Within r2SCAN, a (110) thin film of Ni₃Pd (about 8 Å thick ({111} on the underlying cubic axes), with Pt for the outermost Pd) is found to have a work function of 5.02 eV.

A (110)-oriented surface of NbTaTc₂ (Fm3̄m, #225) (4.5 Å film) was studied in PBE, where its work function equals 4.41 eV.

The (001) surface of rock-salt TiN (Fm-3m) (8.5 Å film) was studied in PBE, where its work function equals 2.81 eV. Measurements on TiN (Fm-3m) find a work function of 4.7 eV.

Within PBE, a (101̄0)-oriented surface of NW (P6₃/mmc, #194) (9.8 Å film) is found to have a work function of 4.47 eV. Experiment gives NW (phase not stated) a work function of 5 eV.